First-principles data

Fe3Pd4Pt (I4/mmm, No. 139), on the lattice of Fe3Co4Pt by DFT-LDA → average nearest-neighbor distance 2.411 Å, mean distance between the palladium site and the 13 closest atoms 2.556 Å
ordered Mg0.5Zn0.5O (P4/mmm, No. 123) by DFT (PBEsol) (remark: without LO-TO splitting) → ω_max(Γ) 497 cm⁻¹
Al3GaB2N6 (P1, No. 1), on the lattice of Al3InB2N6 by HSE06 hybrid DFT → computed energy gap 5.39 eV
Ba2Zr2N3F3 (Cm, No. 8), on the lattice of Ba2Ti2N3F3 by DFT (PBE) → average nearest-neighbor distance 2.198 Å, mean first-shell distance at the Zr site 2.074 Å
LaAu (Cmcm, No. 63), at 0.5 GPa by WC (remark: without LO-TO splitting) → ω_max(Γ) 136 cm⁻¹
cuprite Cu2O, +3% uniaxial strain along [111], other dimensions held by DFT (PBEsol) → average nearest-neighbor distance 1.851 Å, d_min(O–first shell) 1.850 Å, maximum first-shell bond length around oxygen 1.855 Å
Ge3SiO8 (P2/m) by DFT (PBE) → directionally averaged hole effective mass (harmonic mean) 1.352 m_0
GaAlN2 (R-3m) by r2SCAN meta-GGA (remark: without LO-TO splitting) → ω_max(Γ) 785 cm⁻¹